Simulation summary

LaTiNiAs2 (I-4m2) (fixed SrTiNiAs2 cell) was studied in SCAN, where its DOS within ~0.2 eV of EF equals 0.965 states/eV per atom.